DFT results

## Cd₃Zn₂Se₃STe (space group Cm, no. 8)
CHGNet 0.3.0+D3(BJ) (machine-learned potential) results
remark: without LO-TO splitting
top optical phonon: 242 cm-1

## CoPt3O6 (space group Cmmm)
DFT (PBEsol) results
remark: not the ground state; without LO-TO splitting
top optical phonon: 726 cm-1

## WTi₂C₂Si (space group P6₃/mmc, no. 194)
PET-OMat-S (machine-learned potential) results
remark: without LO-TO splitting
top optical phonon: 657 cm-1

## Sc2HfN3 (space group P-3m1)
DFT (PBEsol) results
remark: without LO-TO splitting
top optical phonon: 562 cm-1

## ScPt2Zn3 (space group P6/mmm), +0.5% biaxial strain in the (0001) plane
DFT (PBEsol) results
remark: without LO-TO splitting
top optical phonon: 291 cm-1

## Mg2CdZn2Se5 (space group Imm2)
r2SCAN meta-GGA results
remark: without LO-TO splitting
top optical phonon: 339 cm-1

## BaSrSbF (space group P4/nmm, no. 129), on the lattice of BaSrBiF
r2SCAN meta-GGA results
remark: without LO-TO splitting
top optical phonon: 209 cm-1

## Rb₂KTeH (space group P4/mmm, no. 123), +3% uniaxial strain along [100], other dimensions held
DFT (PBEsol) results
remark: without LO-TO splitting
top optical phonon: 696 cm-1